Calculated properties

Task: estimate the PW6B95-D3(BJ)//ωB97X-D3(BJ) (ωB97X-V for some structures) result for the reactant complex of the gas-phase ligand exchange MoO2(acac)2 + BCl3 → MoO2(acac)Cl + BCl2OC(CH3)(CHC(CH3)(O)) (singlet; acac: acetylacetonate) (remark: not checked against measurements).
Answer: enthalpy at 298 K relative to the separated reactants -82.7 kJ/mol

Task: estimate the ωB97M-V//ωB97X-D3(BJ) result for the reactant complex of the gas-phase silylation Co(tmeda)Cl2 + SiHCl3 → Co(SiCl3)(tmeda)Cl + HCl (quartet; tmeda: tetramethylethylenediamine) (remark: not checked against measurements).
Answer: enthalpy at 298 K relative to the separated reactants -24.4 kJ/mol

Task: estimate the PW6B95-D3(BJ)//ωB97X-D3(BJ) result for the product complex of the gas-phase reaction Hf(CH3O)(MeCp)2(CH3) + SiH(NH2)3 → HfH(CH3O)(MeCp)(CH3) + Si(NH2)3(cyclo[C(CH3)CHCHCHCH]) (singlet; second reactant: a molecular model of a hydride on nitride; surface modeled: silicon nitride) (remark: not checked against measurements).
Answer: enthalpy at 298 K relative to the separated reactants 83.4 kJ/mol

Task: estimate the PBE0-D3(BJ)//ωB97X-D3(BJ) result for the reactant complex for gas-phase abstraction from HfCl4 by GeH3 to give HfCl3 and GeH3Cl (spin multiplicity 2) (remark: not checked against measurements; strong spin-orbit coupling is left out).
Answer: enthalpy at 298 K relative to the separated reactants -24.2 kJ/mol

Task: estimate the r2SCAN-D4//ωB97X-D3(BJ) result for the product complex of the gas-phase ligand exchange VOCl3 + Al(C2H5)3 → VO(C2H5)Cl2 + Al(C2H5)2Cl (singlet) (remark: not checked against measurements).
Answer: enthalpy at 298 K relative to the separated reactants -143.5 kJ/mol

Task: estimate the ωB97M-V//ωB97X-D3(BJ) result for the reactant complex of the gas-phase ligand exchange Ga(CH3)3 + Si(CH3)3(N(CH3)2) → Ga(N(CH3)2)(CH3)2 + Si(CH3)4 (multiplicity = 1) (remark: not checked against measurements).
Answer: enthalpy at 298 K relative to the separated reactants -75.7 kJ/mol

Task: estimate the ωB97M-V//ωB97X-D3(BJ) result for the reactant complex of the gas-phase protolysis HfCl4 + HN(CH3)2 → Hf(N(CH3)2)Cl3 + HCl (singlet) (remark: not checked against measurements).
Answer: enthalpy at 298 K relative to the separated reactants -112.5 kJ/mol

Task: estimate the PBE0-D3(BJ)//ωB97X-D3(BJ) result for the product complex of the gas-phase abstraction Si(CH3)3(N(CH3)2) + F → Si(CH2)(CH3)2(N(CH3)2) + HF (spin multiplicity 2) (remark: not checked against measurements).
Answer: enthalpy at 298 K relative to the separated reactants -193.1 kJ/mol

Q: What does PBE0-D3(BJ)//ωB97X-D3(BJ) give for an intermediate in the oxidative addition reaction W(CO)5 + PH3 → WH(PH2)(CO)5 in the gas phase (in the singlet state, with the new bonds and those yet to be cleaved) (remark: not checked against measurements)?
A: The enthalpy at 298 K relative to the separated reactants is -78.3 kJ/mol.

Task: estimate the r2SCAN-D4//ωB97X-D3(BJ) result for the initial complex of ScH2Br with AlH3 on the gas-phase ligand-exchange pathway to ScH3 + AlH2Br (multiplicity = 1) (remark: not checked against measurements).
Answer: enthalpy at 298 K relative to the separated reactants -195.7 kJ/mol

Q: What does r2SCAN-D4//ωB97X-D3(BJ) give for the reactant complex of the gas-phase ligand exchange WBr5 + SiH(CH3)3 → WHBr4 + SiBr(CH3)3 (doublet) (remark: not checked against measurements; strong spin-orbit coupling is left out)?
A: The enthalpy at 298 K relative to the separated reactants is -45.5 kJ/mol.

Q: What does PW6B95-D3(BJ)//ωB97X-D3(BJ) give for the reactant complex of the gas-phase ligand exchange Hf(N(CH3)2)4 + AlH(CH3)2 → HfH(N(CH3)2)3 + Al(N(CH3)2)(CH3)2 (multiplicity = 1) (remark: not checked against measurements)?
A: The enthalpy at 298 K relative to the separated reactants is -126.9 kJ/mol.